Computed values

At the detailed balance with unit sticking on optB88-vdW//rev-vdW-DF2 level, SiI3N(CH3)2/Ti5Si3(0001) with mixed Si/Ti termination (remark: the same calculation in rev-vdW-DF2 missed its lab check on binding energies; the program warned about an electronic state) shows a log10 k_des(200 °C) in s⁻¹ of -1.6, a log10 k_des(300 °C) in s⁻¹ of 2.0 and a log10 k_des(400 °C) in s⁻¹ of 4.5.
At the detailed balance with unit sticking on RPBE//rev-vdW-DF2 level, CH3N(CH3)CH2CH2NCH2 adsorbed on Al-terminated NiAl(100) (remark: the same calculation in rev-vdW-DF2 missed its lab check on binding energies) shows a log10 k_des(200 °C) in s⁻¹ of 1.8, a log10 k_des(300 °C) in s⁻¹ of 5.0 and a log10 k_des(400 °C) in s⁻¹ of 7.3.
At the detailed balance with unit sticking on rev-vdW-DF2 level, NH3 adsorbed on Rh(100) (remark: this method missed its lab check on binding energies) shows a log10 k_des(200 °C) in s⁻¹ of 3.5, a log10 k_des(300 °C) in s⁻¹ of 5.5 and a log10 k_des(400 °C) in s⁻¹ of 6.8.
According to detailed balance with unit sticking on optB88-vdW//rev-vdW-DF2, Ni(111)-adsorbed Si(CH3)3(N(C(CH3)(NCH3))(CH3)) (remark: the same calculation in rev-vdW-DF2 missed its lab check on binding energies) has a log10 k_des(200 °C) in s⁻¹ of 5.4, a log10 k_des(300 °C) in s⁻¹ of 8.2 and a log10 k_des(400 °C) in s⁻¹ of 10.2.
At the detailed balance with unit sticking on rev-vdW-DF2 level, SiBrI3* on Si-terminated Mo5Si3(110) (remark: this method missed its lab check on binding energies) shows a log10 k_des(200 °C) in s⁻¹ of -9.2, a log10 k_des(300 °C) in s⁻¹ of -4.5 and a log10 k_des(400 °C) in s⁻¹ of -1.3.
At the detailed balance with unit sticking on optB88-vdW//rev-vdW-DF2 level, Al(Me-amd)(CH3)2 adsorbed on Al-terminated RuAl(100) (Me-amd: N,N'-dimethylacetamidinate) (remark: the same calculation in rev-vdW-DF2 missed its lab check on binding energies) shows a log10 k_des(200 °C) in s⁻¹ of 2.2.
According to detailed balance with unit sticking on optB88-vdW//rev-vdW-DF2, Al(CH3)3 adsorbed on the Al/Cu-terminated (101) surface of θ-CuAl2 (remark: the same calculation in rev-vdW-DF2 missed its lab check on binding energies; some starts fell apart, so it may be short-lived) has a log10 k_des(200 °C) in s⁻¹ of 8.4, a log10 k_des(300 °C) in s⁻¹ of 9.9 and a log10 k_des(400 °C) in s⁻¹ of 10.9.
At the detailed balance with unit sticking on RPBE//rev-vdW-DF2 level, NiCl2 adsorbed on Ni/Si-terminated NiSi(010) (axes b < a < c) (remark: the same calculation in rev-vdW-DF2 missed its lab check on binding energies; some starts fell apart, so it may be short-lived) shows a log10 k_des(200 °C) in s⁻¹ of -10.7, a log10 k_des(300 °C) in s⁻¹ of -5.9 and a log10 k_des(400 °C) in s⁻¹ of -2.5.